DFT results

SOGGA11 gives Cr<sub>5</sub>NiTe<sub>8</sub> (#10) a theoretical band gap E<sub>g</sub> of 0.00 eV.

HSE predicts that TiCo<sub>2</sub>Sn (#123) (-1% (001) biaxial strain) (remark: doubtful) has a theoretical band gap E<sub>g</sub> of 0.00 eV.

GW (G0W0 from PBEsol) gives monoclinic C7H4BrNS (P2_1) (at p = 1.5 GPa) a theoretical band gap E<sub>g</sub> of 4.14 eV.

HSE gives Au7AgCuSn3 (Imm2) (+2.4% uniaxial strain along [010], other dimensions held) a theoretical band gap E<sub>g</sub> of 0.00 eV.

GGA-PBEsol gives Ta6VRu (I4/mmm) a theoretical band gap E<sub>g</sub> of 0.00 eV.

GGA-PBEsol predicts that LiIBr2 (P63/mmc) has a theoretical band gap E<sub>g</sub> of 0.64 eV.

HSEsol gives C<sub>3</sub>H<sub>6</sub>N<sub>8</sub> (#2) a theoretical band gap E<sub>g</sub> of 5.21 eV.

HSE gives dolomite CaMgC<sub>2</sub>O<sub>6</sub> (-0.8% [11-20] uniaxial strain) a theoretical band gap E<sub>g</sub> of 7.20 eV.